First-principles data

YCuOSe (space group P4/nmm, no. 129) was studied in r2SCAN meta-GGA, where its electronic dielectric permittivity ε$_{el}$ (r2SCAN meta-GGA) equals 6.98.